First-principles data

r2SCAN+rVV10 predicts that bis(acetylacetonato)dicarbonylruthenium adsorbed on a full inhibitor layer of bis(dimethylamino)dimethylsilane (bound by SiMe2(NMe2)2 → SiC6H17N2* + ½ H2; 1.9 per nm²), less one molecule per cell, on clean (0001) facet of Ru (1.57 nm² surface unit cell) has a shortest Ru(molecule)–Ru(surface) distance of 2.62 Å, a closest approach of the molecule's C to any surface Ru atom of 1.96 Å, a height of the precursor Ru atom above the topmost heavy atom of the undisturbed layer of -2.5 Å and a total Bader charge of the adsorbed molecule of -1.45 e. transition-state theory on rev-vdW-DF2//r2SCAN+rVV10 predicts that the reaction O-H* + Ru(EtCp)2 → O-Ru(EtCp)* + EtCpH (Ru(EtCp)2 = bis(ethylcyclopentadienyl)ruthenium) at a full inhibitor layer of benzotriazole (bound by benzotriazole + OH* → C6H4N3* + H2O; 2.1 per nm²), less one molecule per cell, on amorphous SiO$_{2}$ film surface with an areal OH density of 4.1/nm² (10 Pa gas pressure, 1.45 nm² cell) (remark: not checked against measurements; one patch of a glass that a learned potential made; the reference layer relaxed to a lower form; the slab has a lower form; with estimated vibrations) has a log10 of the site-normalised net rate (s⁻¹) at 150 °C, parallel reactions not considered of -13.7, a log10 of the site-normalised net rate (s⁻¹) at 250 °C, parallel reactions not considered of -10.3 and a log10 of the site-normalised net rate (s⁻¹) at 350 °C, parallel reactions not considered of -8.0.